Calculated properties

With PET-MAD-S 1.6+D3(BJ) (machine-learned potential), we obtain for the RbAgH₂Br₄(010) surface in I222, No. 23 (12.1 Å thin film) a surface energy of 0.15 J/m2.

With HSE06 hybrid DFT, we obtain for magnesium copper tin telluride (MgCu₂SnTe₄) in P4̄2m, No. 111 (remark: doubtful: the average over energy may be far from the value at the Fermi level itself, and can even change the other way) a density of states within about 0.4 eV of the Fermi level of 0.092 states/eV per atom.

Calculations on NaMg₂AlSe₂S₂ in Fmm2, No. 42 with HSE06 hybrid DFT yield a mean electron mass of 0.26 m_e.

With MACE-MPA-0 (machine-learned potential), we obtain for Cd incorporated on the Zn sublattice (next to 8 Sc and 6 Zn) in Sc₅FeZn₄ intermetallic in P4/mmm, No. 123 (1-in-16 replacement) a substitution energy of 0.33 eV.

With PET-MAD-S 1.6 (machine-learned potential), we obtain for silver tin titanium telluride (Ag₂SnTiTe₄) in Fmm2, No. 42 a volume of 33.7 Å³/atom.

With HSE06 hybrid DFT, we obtain for magnesium cadmium zinc oxide (Mg₄CdZn₃O₈) in P3m1, No. 156 a calculated widest gap near the Fermi level of 2.260 eV and a calculated gap between filled and empty levels of 2.260 eV.

With PBEsol+DMFT, we obtain for a slab model of the (0001) surface of Rh₂Ni₃ intermetallic (parent-cubic {111} orientation, with a thickness of about 10 Å) a largest lasting moment of a d shell in the paramagnet of 0.451 μB, a largest instantaneous moment of a d shell of 1.273 μB and a mass enhancement of the quasiparticles of 1.960.

With PBEsol+DMFT, we obtain for a neutral F vacancy (next to 1 La and 1 Mn) in lanthanum manganese fluoride (LaMnF₅) in C2/c, No. 15 (28-atom supercell) (remark: not the ground state) a largest lasting moment of a d shell in the paramagnet of 4.920 μB and a largest instantaneous moment of a d shell of 4.928 μB.

Calculations on V₅Mo₇ intermetallic in C2/m, No. 12 with GGA-PBEsol yield a bulk modulus of 248 GPa.

With r2SCAN meta-GGA, we obtain for the (112̄0) surface plane of RuRh₂ intermetallic in P3̄m1, No. 164 (6.7 Å thin film) a surface energy of 2.77 J/m2.

Calculations on the (100) surface plane of potassium cadmium chloride (K₂CdCl₄) in C2/m, No. 12 (11.5 Å thin film) with HSE06 hybrid DFT yield a mean distance to the nearest neighbour of 2.772 Å, a distance between the film's outermost nuclei of 9.441 Å and a shortest distance between two atoms of 2.573 Å.

Calculations on Sc5BiSb3Te in Cm with GGA-PBEsol yield a density of states within about 0.4 eV of the Fermi level of 0.323 states/eV per atom and an energy of mixing from Sc5Bi4Te and Sc5Sb4Te in the I4/m structure of 0.943 meV/atom.